Formula & Space group & Case & Theory & Result \\
\hline
Cd$_{2}$MgBeS$_{2}$Se$_{2}$ & Pm & - & r²SCAN & mean clamped-ion dielectric constant 5.205; static refractive index n(0) averaged over directions 2.281 \\
WPt$_{3}$ & Pm$\bar{3}$m & using the WNi$_{3}$ cell parameters & HISS & lowest zone-center optical phonon frequency (negative if imaginary) 202.4 cm^-1 \\
stannite Cu2CdSiTe4 & I-42m & +1% biaxial strain in the (001) plane & TASK & computed E$_{gap}$ 1.1 eV \\
Au3Zn & I4/mmm & - & r²SCAN & electronic DOS in a window of about ±0.2 eV centered on the Fermi energy 0.288 states/eV per atom; ⟨v$_{F}$⟩ 12.31 10⁵ m/s; Drude ħω_p (rms average over x, y and z) 8.406 eV; Drude ħω_p (ab-plane component) 8.056 eV; c-axis Drude plasma frequency 9.066 eV; bulk resistivity × MFP, directional mean 9.001 10⁻¹⁶ Ω m² \\
ordered MgS$_{0.5}$Se$_{0.5}$ & P$\bar{4}$m2 & - & vdW-DF2 & mean atomic volume 26 Å^3/atom \\
Ti$_{6}$BAs$_{2}$ & P$\bar{6}$2m & using the Ti$_{6}$BP$_{2}$ cell parameters & PBEsol & ρ(300 K) 27 μΩ·cm \\
As$_{2}$Te$_{5}$ & Fdd2 & - & PET-MAD-S 1.6 (machine-learned potential) & mean atomic volume 43 Å^3/atom \\
TaMo2WN2 & P4mm & - & r²SCAN & mean atomic volume 12 Å^3/atom \\